Computed values

According to HSE06 hybrid DFT, an O vacancy with added 2 F near the interface of nitrided SiO2 on the polar faces of 4H-SiC (nitrided SiO2/4H-SiC(0001) Si-face interface 1, 0.9 Å into the amorphous SiO2) (remark: one site in one model; not checked against measurements) has a passivation energy gain relative to 2 free F atoms (positive = bound), for charge 0 both with and without the added atoms of 10.74 eV, a binding energy (positive if bound) relative to 2 free F atoms (Fermi level at the VBM of 4H-SiC) of 10.25 eV, a binding energy (positive if bound) relative to 2 free F atoms (Fermi level at mid-gap of 4H-SiC) of 10.74 eV and a binding energy (positive if bound) relative to 2 free F atoms (Fermi level at the CBM of 4H-SiC) of 10.74 eV. According to HISS, V_O–2F complex near the interface of a-ZrO2 on a-Al2O3 (distance from interface 1 into the amorphous Al2O3: 0.1 Å) (remark: one site in one model; a nearby site is lower; a lower state of another sort isn't counted; its depth differs with its charge; not checked against measurements) has a passivation energy gain relative to 2 free F atoms (positive = bound), for charge 0 both with and without the added atoms of 12.74 eV. At the HSE06 hybrid DFT level, the V_O + 2F defect close to the interface of Al2O3 on In0.5Ga0.5As(001) with cation termination (0.1 Å below interface 1 on the In0.5Ga0.5As side, top Al2O3/cation-terminated In0.5Ga0.5As(001) interface) (remark: one site in one model; not checked against measurements) shows a passivation energy gain relative to 2 free F atoms (positive = bound), for charge -2 both with and without the added atoms of 10.89 eV. At the r2SCAN meta-GGA level, V_O–2F complex near the interface of a-HfO2 on a-In2O3 (distance from interface 1 into the amorphous HfO2: 2.0 Å) (remark: one site in one model; a lower state of another sort isn't counted; a lower structure may be missing; not checked against measurements) shows an energy required to remove 2 F as free atoms, with EF at the VBM of amorphous In2O3 of 6.75 eV. According to HSE06 hybrid DFT, a V_O–2F complex near the o-HfO2(100)/a-SiO2 interface (d = 0.3 Å from interface 1, in the o-HfO2 region) (remark: one site in one model; includes a wider rearrangement of the stack; not checked against measurements) has a passivation energy gain relative to 2 free F atoms (positive = bound), for charge +1 both with and without the added atoms of 8.65 eV. According to HISS, an O vacancy with added 2 F near the interface of orthorhombic Hf0.5Zr0.5O2(100) on amorphous Al2O3 (0.7 Å into the amorphous Al2O3 from interface 1) (remark: one site in one model; a lower structure may be missing; not checked against measurements) has a passivation energy gain relative to 2 free F atoms (positive = bound), for charge +2 both with and without the added atoms of 6.05 eV, a binding energy (positive if bound) relative to 2 free F atoms (Fermi level at the VBM of orthorhombic Hf0.5Zr0.5O2) of 6.05 eV and a binding energy (positive if bound) relative to 2 free F atoms (Fermi level at mid-gap of orthorhombic Hf0.5Zr0.5O2) of 8.50 eV.